Relaxed structures from a DFT study of the aqueous equilibrium [Hg(NH2OH)(H2O)5]²⁺ ⇌ [Hg(NH2OH)(OH)(H2O)]⁺ + 3 H2O + H⁺; ligand, in any protonation state: hydroxylamine

They can include metastable forms and fragments. Learned potentials proposed many of the starting structures.

A dissolved species (6 H, 1 Hg, 1 N and 3 O atoms, charge +1, singlet), relaxed in B3LYP-D4 in a continuum of water:
11
pbc="F F F"
Hg 0.026 -1.087 0.33
N 1.45 0.486 0.375
O 0.93 1.793 0.341
H 2.043 0.415 -0.462
H 2.072 0.394 1.191
O -1.286 -2.595 0.319
O -1.24 0.38 -1.507
H 0.286 1.852 1.07
H -1.013 -3.219 1.012
H -2.201 0.278 -1.416
H -1.066 1.301 -1.253

A dissolved species (4 H, 1 Hg, 1 N and 2 O atoms, charge +1, singlet), relaxed in B3LYP-D4 in a continuum of water:
8
pbc="F F F"
Hg 1.001 0.34 0.373
N -0.712 -0.57 -0.424
O -1.639 0.397 -0.853
H -0.441 -1.168 -1.22
H -1.143 -1.171 0.294
O 2.643 1.225 1.044
H -2.403 -0.094 -1.213
H 2.695 1.041 1.998

A dissolved species (8 H, 1 Hg, 1 N and 4 O atoms, charge +1, singlet), relaxed in B3LYP-D4 in a continuum of water:
14
pbc="F F F"
Hg -0.825 0.534 0.636
N 1.022 1.079 -0.266
O 0.821 1.858 -1.421
H 1.6 1.604 0.405
H 1.528 0.218 -0.518
O -1.243 -0.908 -1.609
O -2.591 0.131 1.505
O 0.443 -1.758 1.359
H -2.768 0.84 2.145
H -0.694 -1.704 -1.525
H 0.466 -1.778 2.329
H 1.707 2.045 -1.788
H 1.378 -1.74 1.097
H -0.845 -0.42 -2.348

A dissolved species (4 H, 1 Hg, 1 N and 2 O atoms, charge +1, singlet), relaxed in B3LYP-D4 in a continuum of water:
8
pbc="F F F"
Hg 0.397 0.961 0.394
N -0.332 -0.776 -0.53
O -0.866 -1.66 0.424
H -1.06 -0.52 -1.214
H 0.436 -1.238 -1.04
O 1.045 2.58 1.338
H -1.19 -2.438 -0.07
H 1.568 3.092 0.697

A dissolved species with 12 outer waters (32 H, 1 Hg, 1 N and 16 O atoms, charge +1, singlet), relaxed in B3LYP-D4 in a continuum of water:
50
pbc="F F F"
Hg -1.866 0.901 0.512
N 0.02 1.592 -0.087
O -0.014 2.611 -1.066
H 0.483 1.935 0.773
H 0.599 0.804 -0.465
O -2.441 -0.516 -1.653
O -3.59 0.23 1.307
O 0.058 -1.098 2.573
H -3.728 0.752 2.135
H -2.006 -1.354 -1.382
H -0.864 -1.423 2.482
H 0.945 2.733 -1.323
H 0.534 -1.512 1.815
H -1.85 -0.075 -2.31
O 1.463 -0.237 -3.949
H 1.559 -0.934 -4.615
H 2.056 0.506 -4.232
O -0.925 1.032 -3.348
H -0.633 1.676 -2.674
H -0.103 0.559 -3.611
O 1.907 -0.187 -1.211
H 1.733 -1.015 -0.696
H 1.729 -0.39 -2.156
O 0.698 1.527 2.698
H 1.513 1.609 3.215
H 0.466 0.56 2.701
O 1.181 -2.28 0.334
H 1.732 -3.085 0.477
H 0.306 -2.591 -0.001
O -1.434 3.115 3.359
H -1.2 3.628 4.147
H -0.647 2.545 3.175
O -1.404 -2.812 -0.421
H -1.678 -3.684 -0.743
H -1.87 -2.684 0.443
O 2.927 2.021 -4.387
H 3.864 1.908 -4.608
H 2.916 2.275 -3.436
O -3.797 1.762 3.611
H -3.751 1.206 4.403
H -2.928 2.236 3.578
O 2.605 2.443 -1.654
H 3.255 2.922 -1.116
H 2.647 1.504 -1.365
O 2.818 -4.468 0.77
H 2.604 -4.934 1.594
H 2.743 -5.148 0.082
O -2.514 -2.134 1.988
H -3.051 -1.314 1.802
H -3.066 -2.712 2.535

A dissolved species with 12 outer waters (28 H, 1 Hg, 1 N and 14 O atoms, charge +1, singlet), relaxed in B3LYP-D4 in a continuum of water:
44
pbc="F F F"
Hg 2.689 2.52 -0.416
N 0.825 1.7 -0.87
O -0.225 2.607 -0.622
H 0.783 1.375 -1.855
H 0.74 0.844 -0.278
O 4.465 3.395 -0.127
H -1.095 2.076 -0.726
H 4.752 3.152 0.768
O 2.663 -1.271 -1.832
H 2.226 -1.165 -0.95
H 2.771 -2.226 -1.953
O -1.136 -1.727 0.847
H -1.313 -1.619 -0.119
H -1.308 -2.672 1.065
O -2.418 1.253 -0.746
H -2.538 1.018 0.203
H -2.186 0.392 -1.18
O 1.361 -0.72 0.478
H 0.533 -1.137 0.814
H 1.83 -0.256 1.206
O -1.553 -1.098 -1.814
H -2.145 -1.627 -2.397
H -0.792 -0.804 -2.368
O -0.755 2.717 2.181
H -0.486 2.806 1.244
H -1.301 1.898 2.189
O -1.61 -4.362 1.545
H -1.799 -4.926 0.778
H -0.829 -4.767 1.955
O 2.854 1.019 1.949
H 3.753 0.853 2.268
H 2.42 1.587 2.639
O -3.303 -2.6 -3.337
H -2.873 -3.255 -3.908
H -3.832 -2.059 -3.945
O 0.634 -0.047 -3.14
H 1.42 -0.555 -2.809
H 0.726 -0.001 -4.103
O -2.336 0.439 1.923
H -1.94 -0.428 1.647
H -3.119 0.226 2.453
O 1.505 2.612 3.661
H 0.641 2.639 3.169
H 1.301 2.196 4.512

A dissolved species with 12 outer waters (34 H, 1 Hg, 1 N and 17 O atoms, charge +1, singlet), relaxed in B3LYP-D4 in a continuum of water:
53
pbc="F F F"
Hg -1.05 -0.85 1.001
N 0.609 0.356 0.522
O 0.661 0.661 -0.857
H 0.579 1.258 1.064
H 1.473 -0.148 0.772
O -0.131 -1.925 -1.565
O -2.698 -1.885 1.509
O 0.829 -2.541 2.335
H -2.386 -2.562 2.156
H -0.997 -2.063 -2.018
H 1.422 -1.867 2.743
H 1.587 1.031 -1.024
H 1.262 -2.781 1.485
H 0.12 -0.994 -1.706
O -2.053 1.355 -0.91
H -2.64 1.033 -1.638
H -1.141 1.194 -1.215
O 2.579 -0.564 3.2
H 3.249 -0.854 3.837
H 3.035 -0.556 2.325
O 3.536 -0.729 0.629
H 3.531 0.006 -0.018
H 3.083 -1.492 0.204
O 0.503 4.957 -1.229
H 0.446 4.667 -2.151
H -0.281 4.552 -0.782
O -2.618 -2.238 -2.661
H -2.726 -2.86 -3.396
H -3.144 -2.616 -1.901
O 2.562 3.887 0.161
H 3.216 4.563 0.393
H 1.877 4.343 -0.399
O 1.981 -2.91 -0.17
H 1.217 -2.684 -0.754
H 2.341 -3.744 -0.505
O -1.471 -3.641 3.306
H -1.505 -4.578 3.062
H -0.587 -3.325 2.998
O -1.54 3.766 0.188
H -2.324 4.273 0.448
H -1.872 2.935 -0.24
O -3.978 -3.07 -0.508
H -3.932 -4.026 -0.353
H -3.486 -2.655 0.258
O -3.643 0.304 -2.873
H -3.294 -0.62 -2.899
H -3.466 0.668 -3.754
O 0.538 2.828 1.802
H 1.313 3.247 1.369
H -0.238 3.22 1.34
O 3.116 1.546 -1.036
H 3.042 2.449 -0.625
H 3.493 1.677 -1.919
